SnHf2S2Se4 [P3m1], +3% equibiaxial strain in (0001), other strain components zero; optB88-vdW; energy relative to the unstrained cell: 19.74 meV/atom; mean in-plane stress, positive in tension: 3.978 GPa
ZnLi3 [P6_3/mmc]; PBEsol; resistivity from phonons at 300 K (in the basal plane): 18.58 μΩ cm; resistivity from phonons at 300 K (along c): 14.67 μΩ cm; electron-phonon coupling constant λ: 0.514; electrons' mean free path at 300 K: 6.970 nm
ScLuTe2BrCl [Pmm2]; SevenNet-l3i5+D3(BJ) (machine-learned potential); energy of formation: -1.64 eV/atom
WRh [Pmma], +2.4% biaxial strain in the (010) plane, other dimensions held; MN15-L; density of states within about 0.2 eV of the Fermi level: 0.769 states/eV per atom; mean Fermi velocity: 5.174 10⁵ m/s
cubic cadmium(II) fluoride, -2.25% [111] uniaxial strain; PET-MAD-S 1.6 (machine-learned potential); energy relative to the unstrained cell: 1.616 meV/atom; uniaxial stress, positive in tension: -1.794 GPa
Al4N2PAs [I-4]; r2SCAN; density: 3.338 g/cm³; mean distance to the nearest neighbour: 2.051 Å; lattice constant a: 4.993 Å; lattice constant c: 9.652 Å; mean distance from the Al site to its 2 nearest neighbours: 1.944 Å
HfIn2Zn [I-4m2]; HSE06; elastic constant C13: 50.57 GPa; elastic constant C33: 138.4 GPa; elastic constant C44: 47.51 GPa; Poisson's ratio (Hill average): 0.266; longitudinal speed of sound in a polycrystal: 3.982 km/s; transverse speed of sound in a polycrystal: 2.248 km/s
A15 elemental iron; r2SCAN; density: 7.733 g/cm³; mean distance to the nearest neighbour: 2.356 Å; lattice constant a: 4.578 Å; mean distance from Fe to its 12 nearest neighbours: 2.617 Å; vs observed: Fe (α, bcc, Im-3m): density 7.85 g/cm³ (293 K)